Simulation summary

formula; space group; case; theory; net spin moment of the cell [μB]; largest spin moment on one atom [μB]
Na3AuO2; P42/mnm; Mn atom occupying an Au lattice site, site fraction 1/8; r²SCAN; 4; 3.462